Calculated properties

At the r2SCAN+rVV10 level, AuI₂Li in I4̄2m shows a density of 5.77 g/cm³ and a cohesive energy of 2.75 eV/atom.
According to rev-vdW-DF2, KNaCu4S4 in P2/m has a density of 3.65 g/cm³, an energy above competing phases of 59 meV/atom and a states at Fermi level of 0.48 per eV per atom.